MnTi2Se6 (P-31m), element: Mg by r2SCAN+rVV10 → theoretical specific capacity for magnesium insertion 83 mAh/g